Sn5Si2Ge7 (R3m), point defect Vac_Sn^{0} (site 5 of 5), 42-atom cell / GAM (remark: doubtful: a label or description may not fit the structure that was computed) / density of states within about 0.4 eV of the Fermi energy 0.201 states/eV per atom
NbMoPt2Al4 (Pmm2), neutral Nb-on-Mo antisite, 32-atom cell / DFT (PBEsol) (remark: doubtful: a reported test of magnetic order or of stability may not show what is said of it) / density of states within about 0.4 eV of the Fermi energy 0.595 states/eV per atom
Ti5Si3O (P6_3/mcm), point defect Zr_Ti (8-fold site), 10% Zr / r2SCAN meta-GGA / density of states within about 0.4 eV of the Fermi energy 0.519 states/eV per atom
intermetallic ScMnFe4 (F-43m) / r2SCAN meta-GGA / density of states within about 0.4 eV of the Fermi energy 1.116 states/eV per atom / degree of spin polarisation around EF -60.45 % / maximum atom-resolved spin moment 3.848 μB
tetragonal molybdenum digermanide / OFR2 (remark: doubtful: the average over energy may be far from the value at the Fermi level itself, and can even change the other way) / density of states within about 0.4 eV of the Fermi energy 0.236 states/eV per atom
intermetallic Cs3Bi2 (C2/c), point defect Sn_Bi, 12.5% Sn / HSE06 hybrid DFT / density of states within about 0.4 eV of the Fermi energy 0.815 states/eV per atom
intermetallic Ti2Sn (I4/mmm) / HSE06 hybrid DFT / density of states within about 0.4 eV of the Fermi energy 0.723 states/eV per atom
intermetallic Mg2Y2AgAu3 (I4mm) / r2SCAN+SOC / density of states within about 0.4 eV of the Fermi energy 0.476 states/eV per atom / mixing energy relative to MgYAu2 and MgYAg2 in the P4/mmm structure -8.978 meV/atom
rocksalt chromium nitride (Fm-3m), point defect Li_Cr, 1 in 16 / r2SCAN meta-GGA (remark: not the ground state) / density of states within about 0.4 eV of the Fermi energy 0.486 states/eV per atom / degree of spin polarisation around EF 84.74 % / net spin magnetization integrated over the cell 42.15 μB / maximum atom-resolved spin moment 2.547 μB
intermetallic Ca3Pd2Au (Cmmm), point defect Vac_Au^{0}, 24-atom cell / r2SCAN meta-GGA / density of states within about 0.4 eV of the Fermi energy 0.361 states/eV per atom
titanium tantalum vanadium silicide (TiTa2VSi8) (C2) / MS0 / density of states within about 0.4 eV of the Fermi energy 0.415 states/eV per atom
Y5Co2Si (Fmmm), Ca substituting for Y (5-fold site), 1 in 20 / DFT (PBEsol) / density of states within about 0.4 eV of the Fermi energy 1.016 states/eV per atom
intermetallic AgZnGa (I4mm), point defect Cd_Zn, 1 in 9 / HSE06 hybrid DFT / density of states within about 0.4 eV of the Fermi energy 0.215 states/eV per atom
Rb2LiCdF6 (Fm-3m) / mBEEF (remark: doubtful: the average over energy may be far from the value at the Fermi level itself, and can even change the other way) / density of states within about 0.4 eV of the Fermi energy 0.560 states/eV per atom
platinum silver selenide (Pt2AgSe4) (I4_1/amd), point defect S_Se, 1 in 16 / DFT-LDA / density of states within about 0.4 eV of the Fermi energy 0.440 states/eV per atom
intermetallic Co4NiCu (P3m1) / r2SCAN+rVV10 / density of states within about 0.4 eV of the Fermi energy 0.699 states/eV per atom / degree of spin polarisation around EF -61.52 % / maximum atom-resolved spin moment 1.883 μB
ordered Ta1.75Nb0.25N (P3m1) / DFT (PBEsol) / density of states within about 0.4 eV of the Fermi energy 0.393 states/eV per atom
ruthenium iridium silicide (Ru7IrSi8) (Fmmm) / HSE06 hybrid DFT (remark: doubtful) / density of states within about 0.4 eV of the Fermi energy 0.154 states/eV per atom
intermetallic La2Pd2Cu (Immm), point defect Vac_Cu^{0}, 40-atom cell / DFT (PBEsol) / density of states within about 0.4 eV of the Fermi energy 0.764 states/eV per atom
lanthanum platinum palladium boride (La2Pt6PdB) (R-3m) / r2SCAN+SOC / density of states within about 0.4 eV of the Fermi energy 0.525 states/eV per atom
vanadium selenide (V2Se) (P4/nmm), point defect I_Se, 1 in 8 / HSE06+D3(BJ) / density of states within about 0.4 eV of the Fermi energy 0.563 states/eV per atom
cadmium oxide (Fm-3m) / DFT-LDA / density of states within about 0.4 eV of the Fermi energy 0.285 states/eV per atom
molybdenum tungsten manganese silicide (MoW2Mn6Si3) (C2/m) / BEEF-vdW / density of states within about 0.4 eV of the Fermi energy 0.562 states/eV per atom / mixing energy relative to WMn2Si and MoMn2Si in the P4/mmm structure 0.419 meV/atom
intermetallic Sr2MgAg3Bi4 (C222), point defect Na_Sr, 1 in 6 / HSE06 hybrid DFT / density of states within about 0.4 eV of the Fermi energy 0.129 states/eV per atom
gold copper aluminum sulfide (AuCu2AlS4) (I-42m), point defect Vac_Al^{0}, 32-atom cell / r2SCAN meta-GGA / density of states within about 0.4 eV of the Fermi energy 0.660 states/eV per atom
Ni6Pt2LaCaB2 (P6/mmm), point defect B_Pt^{0}, 36-atom cell / r2SCAN meta-GGA / density of states within about 0.4 eV of the Fermi energy 0.417 states/eV per atom
CuZn8 (I4/mmm), In substituting for Zn (next to 2 Cu and 10 Zn), 1 in 24 / HSE06 hybrid DFT / density of states within about 0.4 eV of the Fermi energy 0.284 states/eV per atom
CaLa2RhS2O4 (P-1) / DFT (PBEsol) / density of states within about 0.4 eV of the Fermi energy 0.483 states/eV per atom / degree of spin polarisation around EF -21.46 % / highest phonon frequency at q = 0 for the cell used in the calculation 512.7 1/cm / maximum atom-resolved spin moment 0.333 μB
intermetallic Mg3Y3IrPt2 (P31m), point defect Ir_i^{0}, 27-atom cell / HSE06 hybrid DFT / density of states within about 0.4 eV of the Fermi energy 0.486 states/eV per atom
intermetallic Sc3Co2In4 (P-6), point defect Rh_Co (6-fold site), 1 in 6 / r2SCAN+rVV10 / density of states within about 0.4 eV of the Fermi energy 0.461 states/eV per atom / degree of spin polarisation around EF -8.21 % / net spin magnetization integrated over the cell 1.575 μB / maximum atom-resolved spin moment 1.056 μB
calcium platinum palladium boride (CaPt3PdB) (P6/mmm), point defect Sr_Ca (18-fold site), 16.7% Sr / r2SCAN meta-GGA / density of states within about 0.4 eV of the Fermi energy 0.405 states/eV per atom
Ru2BC3 (Fmm2) / DFT (PBEsol) / density of states within about 0.4 eV of the Fermi energy 0.556 states/eV per atom / G_Hill 130.1 GPa / E_VRH 339.4 GPa / highest phonon frequency at q = 0 for the cell used in the calculation 1312 1/cm / Poisson's ratio from the Hill-averaged bulk and shear moduli 0.304 / isotropic aggregate VP 7.635 km s⁻¹